First-principles data

Task: estimate the r2SCAN+rVV10 result for MgCp2 adsorbed on bare Pt(111) (molecularly adsorbed at 0.94 per nm²) (remark: partly dissociated, with a bond stretched by over 18%).
Answer: shortest bond from adsorbate Mg to surface Pt 2.63 Å, shortest bond from adsorbate C to surface Pt 2.12 Å, largest change in Mg-C bond length on adsorption 0.613 Å, largest change in C-C bond length on adsorption 0.054 Å and largest change in C-H bond length on adsorption 0.020 Å